La3Co7C2 [R-3m, rhombohedral]
functional: r²SCAN
carbon electric field gradient (Vzz): 0.17 ×10²¹ V/m²
asymmetry parameter of the electric field gradient at C: 0.00

K2AgCuCl5 [Cmc21]
functional: r²SCAN+U+rVV10
silver electric field gradient (Vzz): -6.79 ×10²¹ V/m²
asymmetry parameter of the electric field gradient at Ag: 0.71
copper electric field gradient (Vzz): -12.1 ×10²¹ V/m²
asymmetry parameter of the electric field gradient at Cu: 0.10
size of the Cu NMR quadrupolar coupling CQ: 64.2 MHz
highest nuclear quadrupole resonance frequency of copper: 32.2 MHz